Task: estimate the hybrid DFT (HSE06) result for RbTl₂NpCl₈ in P2/m, No. 10.
Answer: calculated band gap 0.2 eV